the Ga2BaAs2(010) surface [P2_1/c] (14.8 Å film) was studied in BLYP+D3, where its ionisation energy equals 2.95 eV. Within HSE03, a film with its surfaces parallel to the (11-20) planes of cadmium sulfide (CdS) (about 8 Å thick, with Se for the outermost S) is found to have an ionisation energy of 6.45 eV. Within HSE06@PBE, the (100) surface of Li3Ga2AlO6 [C2/m] (8.6 Å film) is found to have an ionisation energy of 6.50 eV. Within PBEsol, the (11-20) surface of InGa2As3 [P3m1] (8.2 Å film) is found to have an ionisation energy of 4.98 eV. Within PBE+D3(BJ), a sheet of SnSSe [Pmn21] (1 layer) is found to have an ionisation energy of 6.13 eV. the theta-alumina(100) surface (11.5 Å film) was studied in PBEsol+D3(BJ), where its ionisation energy equals 7.06 eV. the wurtzite aluminum nitride(11-20) surface [P6_3mc] (6.2 Å film) was studied in PBEsol, where its ionisation energy equals 5.91 eV. Measurements on AlN (P63mc) find an ionisation energy of 9.5 eV (air-exposed epitaxial film, unchanged after sputter and anneal, synchrotron ARUPS). the ordered Mg0.5Zn0.5O(10-10) surface [R-3m] (4.4 Å film) was studied in HSE06@PBE, where its ionisation energy equals 5.65 eV.